DFT results

Task: estimate the r2SCAN, intrinsic part, bands filled at 300 K result for Ni2P in P-62m.
Answer: spin Hall conductivity in r2SCAN with the spin along its own flow 25 ħ/e S/cm and spin Hall conductivity in r2SCAN 276 ħ/e S/cm

Task: estimate the r2SCAN, intrinsic part, bands filled at 300 K result for rhombohedral Ta$_{3}$C$_{2}$ in R$\bar{3}$m, #166.
Answer: spin Hall conductivity in r2SCAN with the spin along its own flow 73 ħ/e S/cm and spin Hall conductivity in r2SCAN -612 ħ/e S/cm

Task: estimate the r2SCAN, intrinsic part, bands filled at 300 K result for cubic ZrSb in P2$_{1}$3, #198.
Answer: spin Hall conductivity in r2SCAN with the spin along its own flow 96 ħ/e S/cm and spin Hall conductivity in r2SCAN -287 ħ/e S/cm

Q: What does r2SCAN, intrinsic part, bands filled at 300 K give for orthorhombic Zr$_{4}$C$_{3}$O in Cmmm, #65?
A: The spin Hall conductivity in r2SCAN with the spin along its own flow is 79 ħ/e S/cm and the spin Hall conductivity in r2SCAN is -73 ħ/e S/cm.

Task: estimate the r2SCAN, intrinsic part, bands filled at 300 K result for Mo3NiB3 in Cmcm.
Answer: spin Hall conductivity in r2SCAN with the spin along its own flow 125 ħ/e S/cm and spin Hall conductivity in r2SCAN -178 ħ/e S/cm

Task: estimate the r2SCAN, intrinsic part, bands filled at 300 K result for rhombohedral Ca$_{2}$Pd$_{3}$Ge in R$\bar{3}$m, #166.
Answer: spin Hall conductivity in r2SCAN with the spin along its own flow 50 ħ/e S/cm and spin Hall conductivity in r2SCAN -40 ħ/e S/cm

Q: What does r2SCAN, intrinsic part, bands filled at 300 K give for cubic Pt$_{7}$Ga in Fm$\bar{3}$m, #225?
A: The spin Hall conductivity in r2SCAN with the spin along its own flow is 0 ħ/e S/cm and the spin Hall conductivity in r2SCAN is 1227 ħ/e S/cm.

Task: estimate the r2SCAN, intrinsic part, bands filled at 300 K result for ScTe5 in Cmcm (remark: two meshes differ by 40).
Answer: spin Hall conductivity in r2SCAN with the spin along its own flow 80 ħ/e S/cm

Q: What does r2SCAN, intrinsic part, bands filled at 300 K give for Nb5S4 in I4/m?
A: The spin Hall conductivity in r2SCAN with the spin along its own flow is 123 ħ/e S/cm and the spin Hall conductivity in r2SCAN is -79 ħ/e S/cm.

Q: What does r2SCAN, intrinsic part, bands filled at 300 K give for cubic MgPt$_{7}$ in Fm$\bar{3}$m, #225?
A: The spin Hall conductivity in r2SCAN with the spin along its own flow is 0 ħ/e S/cm and the spin Hall conductivity in r2SCAN is 2094 ħ/e S/cm.

Task: estimate the r2SCAN, intrinsic part, bands filled at 300 K result for rhombohedral Sb$_{3}$Se$_{2}$ in R$\bar{3}$m, #166.
Answer: spin Hall conductivity in r2SCAN with the spin along its own flow 5 ħ/e S/cm and spin Hall conductivity in r2SCAN 92 ħ/e S/cm